Simulation summary

The neutral H vacancy (V_H) in barium nitride hydride (space group R3m, no. 160) (28 atoms/cell) was studied in LDA (remark: doubtful: a missing or small moment may come from starting with too little spin, or none), where its net spin moment of the cell equals 0.000 μB and its largest spin moment on one atom equals 0.000 μB.